First-principles data

ωB97M-V/SMD//B3LYP-D4 run on Int2 of Si-Si bond breaking in SiHF2-SiH3 by NH2O⁻ in aqueous solution (cluster model of silicon), 3 further explicit waters, etchant at 1 mol/L, associative path; at this point: adduct finished: Si-Si Wiberg bond order (bond to the leaving group) = 0.82, intrinsic atomic orbital charge on the central Si = 1.32 e, intrinsic atomic orbital charge on the leaving Si = 0.22 e
PBEsol run on Si (Fd-3m), ordered alloy with N on 1 of 16 Si sites, neutral Si15N cell of symmetry R3m, in tension along [111], other stresses relaxed (remark: the cell distorts with no load, and only one orientation of that was followed) finished: true tensile stress (at 15% tensile strain) = 15.8 GPa, true tensile stress (at 17.5% tensile strain) = 16.5 GPa, true tensile stress (at 18.7% tensile strain) = 16.5 GPa, true tensile stress (at 20% tensile strain) = 16.5 GPa, true tensile stress (at 22.5% tensile strain) = 15.3 GPa
r²SCAN on HSE06 geometries run on wurtzite aluminum nitride, Hf(Al)-Ti(Al) pair, charge -1, spin 3/2, about C1 symmetry, nucleus: N with 2 Al at 1.80 to 1.82 Å, 1 Hf at 2.02 Å and 1 Ti at 2.07 Å, 2.07 Å from the atom with the most spin (remark: the ground state is unsure) finished: quadrupole coupling eQVzz/h of ¹⁴N = -0.69 MHz, net spin on the atom (in its Voronoi cell) = 0.104 electrons
harmonic transition-state theory on rev-vdW-DF2 run on the reaction SiI2(CH3)2* → SiI2CH3* + CH3* on Cu(111) (remark: this method missed its lab check on barriers; the path may rise further; only an estimate, as no saddle converged; further bonds break past the saddle) finished: log10 of the forward rate constant in s⁻¹ (200 °C) = 2.7, log10 of the forward rate constant in s⁻¹ (300 °C) = 4.6, log10 of the forward rate constant in s⁻¹ (400 °C) = 6.0, log10 of the reaction probability per collision from the gas (300 °C) = -6.0
a collision-limit estimate on CCSD(T)//PBE0-D3(BJ) run on gas-phase reaction InCl2(O2CH) → InCl2 + O2CH (remark: not checked against measurements; a large T1 diagnostic; the program warned about an electronic state) finished: log10 of an upper bound on the high-pressure rate constant in s⁻¹ (200 °C) = -25.0, log10 of an upper bound on the high-pressure rate constant in s⁻¹ (300 °C) = -17.2, log10 of an upper bound on the high-pressure rate constant in s⁻¹ (400 °C) = -11.7
r2SCAN run on interstitial H in non-crystalline In-Si oxide of metal ratio In:Si = 14:1, charge +1, as a hydroxyl whose O is bonded to In at 2.14 Å, In at 2.15 Å, In at 2.21 Å, with the next O 1.54 Å from H (remark: a learned potential made the glass; this method's wavenumbers just missed their lab check) finished: harmonic O-H stretch wavenumber = 2737 cm-1, O-H bond length = 1.016 Å, Bader charge of H = 0.63 e
r²SCAN+rVV10 run on bare Al(111), surface Al atom (bonded to 9 Al, and to Si of the adsorbate; 0.2 Å above the adsorbate-free surface's top heavy atom) beside reacted SiHCl3 (split into Cl2HSi (on Al) and Cl (on Al)), coverage 0.91 per nm² (remark: other products may be lower) finished: shortest bond length Al-Al = 2.83 Å, longest bond length Al-Al = 2.95 Å, bond length Al-Si (to the adsorbate) = 2.49 Å
r2SCAN run on silver (Ag) (Fm-3m), in shear on (111) along [-1-12], other stresses relaxed finished: lowest phonon frequency (over a small supercell's wavevectors without the translations, negative if imaginary, at 7% shear strain) = 1.69 THz, lowest phonon frequency (over a small supercell's wavevectors without the translations, negative if imaginary, at 10.5% shear strain) = 1.36 THz